First-principles data

According to DFT (PBEsol), monoclinic Bi2Si2O7 (space group C2/m) (at 6 GPa) has a calculated smallest direct gap of 2.523 eV.

At the HSE06 hybrid DFT level, orthorhombic Cs3TaS2Se2 (space group Fmm2) shows a calculated smallest direct gap of 3.419 eV.

At the rSCAN level, rhombohedral In3Al2P3As2 (space group R3m) shows a calculated smallest direct gap of 1.110 eV.

At the HSE06 hybrid DFT level, Cs4OCl2 (space group I4/mmm) shows a calculated smallest direct gap of 1.673 eV.